Simulation summary

compound  case  method  remark  maximum C-O bond length within the adsorbate [Å]
Co(CO)2 adsorbed on Al/Co-terminated CoAl(110) precovered with 6.6 CO per nm²  0.91 nm² cell  rev-vdW-DF2  the program warned about an electronic state; the layer rearranges into a higher form than its reference, and a lower one may exist  1.25
Sc(acac)3 adsorbed on Al/Sc-terminated Al3Sc(111) precovered with 4.9 CH3 per nm²  2.03 nm² cell, acac: acetylacetonate  rev-vdW-DF2  -  1.51
MoHCp(CO)3 adsorbed on Mo(110) precovered with 11.4 O per nm²  1.75 nm² surface supercell  rev-vdW-DF2  a bond is so stretched that an adsorbate may be little more than its pieces; it may split as it lands; the layer has a lower arrangement that the search missed  1.35